Computed values

[GGA-PBE] MgGeP₂ (I4̄2d): E_f = -0.3 eV per atom
[GGA-PBE] HfSnW₂O₁₀ (Cm): E_f = -2.2 eV per atom
[MS2] Ga₅N₂As₃ (C2) (remark: doubtful: it includes the strain energy of another functional's geometry): E_f = -0.2 eV per atom
[GGA-PBE] YSi₂TaO₈ (I4̄m2): E_f = -3.0 eV per atom
[GGA-PBEsol] L11 NiCu: E_f = 0.0 eV per atom
[GGA-PBEsol] Pb₂HfZrO₆ (R3m): E_f = -2.6 eV per atom
[GGA-PBEsol] HfZr₂Ti₃N₆ (Cm): E_f = -1.9 eV per atom
[GGA-PBEsol] α-quartz SiO₂ (P3₂21): E_f = -2.8 eV per atom [experiment: formation enthalpy -217.75 kcal/mol (α-quartz, 298 K, fluorine bomb calorimetry)]
[GGA-PBEsol] Nb₂CN (Pmmn): E_f = -0.9 eV per atom
[GGA-PBE] WGeSn (C2/m) (remark: doubtful: it includes the strain energy of another functional's geometry): E_f = 0.4 eV per atom
[GGA-PBE] Ti₂TaNbB₈ (Pmmm) (remark: doubtful: it includes the strain energy of another functional's geometry): E_f = -0.9 eV per atom
[GGA-PBEsol] PtNiGeSi (P2₁) (remark: doubtful: it includes the strain energy of another functional's geometry): E_f = -0.4 eV per atom
[PET-OMat-S+D3(BJ) (machine-learned potential)] HfSeS (Cm): E_f = -1.5 eV per atom
[GGA-PBEsol] Al₂NP (P3m1) (remark: doubtful: it includes the strain energy of another functional's geometry): E_f = -0.7 eV per atom
[r²SCAN] Sc₂AlN₃ (P3̄m1) (remark: doubtful: it includes the strain energy of another functional's geometry): E_f = -1.9 eV per atom
[rSCAN] CsRbSe₃ (Cmc2₁) (remark: doubtful: it includes the strain energy of another functional's geometry): E_f = -0.9 eV per atom
[GGA-PBEsol] rutile HfO₂: E_f = -3.6 eV per atom [experiment: HfO2 (phase not stated): formation enthalpy -273.6 kcal/mol (298.15 K, combustion calorimetry)]
[PET-OMAD-S (machine-learned potential)] Ta₄NbC₅ (C2/m): E_f = -0.7 eV per atom
[r²SCAN] Sn₂GeCSi₈ (Cm): E_f = 0.3 eV per atom
[MACE-MPA-0 (machine-learned potential)] FeCoSeTe (Pmm2), nanosheet, 1 monolayer (remark: doubtful: it includes the strain energy of another functional's geometry): E_f = -0.2 eV per atom
[SevenNet-l3i5 (machine-learned potential)] PtPdCu₂ (C2/m): E_f = -0.1 eV per atom
[r2SCAN+rVV10] Sn2AsBr (Pmn21) (remark: doubtful: it includes the strain energy of another functional's geometry): E_f = -0.4 eV per atom
[optB88-vdW] PdTa₂S₃Se₃ (Cm) (remark: doubtful: it includes the strain energy of another functional's geometry): E_f = -0.8 eV per atom
[MACE-MPA-0 (machine-learned potential)] Sc₃BiO₄S₂ (Amm2): E_f = -2.5 eV per atom
[GGA-PBEsol] Al2CS (R3m): E_f = 0.0 eV per atom
[GGA-PBE] ScAlO3 (Cm): E_f = -3.2 eV per atom
[GGA-PBEsol] WMoN2 (P3m1): E_f = -0.2 eV per atom
[PET-OMAD-S (machine-learned potential)] TiSn2S6, sheet: E_f = -0.7 eV per atom
[PET-OMat-S (machine-learned potential)] SnGeSe₂S₂ (C2): E_f = -0.3 eV per atom
[MACE-MPA-0 (machine-learned potential)] Ge2Sb2Se2S3 (Cm): E_f = -0.2 eV per atom
[LDA] Al3GaTe2Se2 (P3m1): E_f = -0.5 eV per atom
[PBE+D3(BJ)] VS₂ (P3̄m1), nanosheet, 1 monolayer: E_f = -0.9 eV per atom